At the HSE06 on r2SCAN geometries level, an O atom (bonded to 4 In at 2.09 to 2.45 Å) in reduced-density amorphous InGaZnO4 (ρ = 5.53 g cm⁻³) (non-defective cell, melt-quench realization 2) (remark: such values missed their lab check; a learned potential made the glass) shows a C_Q(¹⁷O) of -3.08 MHz.